crystal & space group & method & volume per atom [Å^3/atom] \\
\hline
Ca₂OPo & P4/nmm, no. 129 & DFT-LDA & 22.3 \\
MgAl2Se4 & P-42m & DFT (PBEsol) & 24.8 \\
Cu₂Al₂Se₃Te & C2, no. 5 & PET-MAD-S 1.6 (machine-learned potential) & 23.0 \\
Na₂GeBrCl₃ & Amm2, no. 38 & HISS & 26.5 \\
K₂AuCuSe₂ & C2/m, no. 12 & r2SCAN+D3(BJ)-ATM & 30.2 \\
ordered W₀.₇₅Mo₀.₂₅Te₂ & P6̄m2, no. 187 & r2SCAN+rVV10 & 25.7 \\
W₄NbC₅ & Amm2, no. 38 & PET-OMAD-S (machine-learned potential) & 10.5 \\
Sn4BN3 & Pm-3m & AM05 & 13.7 \\